At the rev-vdW-DF2 level, the band of the bend of OH bonded to Si (mixed with the Si-O stretch of OH bonded to Si; the lower in wavenumber of 2 such; one mode per cell) at the reacting site after the step O-H* + O-Hf(OH)3* → (O)2Hf(OH)2* + H2O (earlier: HfCl4 binds at O-H and loses Cl as HCl, then H2O replaces the grafted group's Cl with OH, releasing HCl (three times)) on a-SiO2 (4.1 OH/nm²) (1.5 nm² surface cell) (remark: such values missed their lab check in r2SCAN+rVV10; one small patch, and a learned potential made the glass; the product may have lower forms) shows a harmonic vibrational wavenumber ν̃ of 946 cm-1.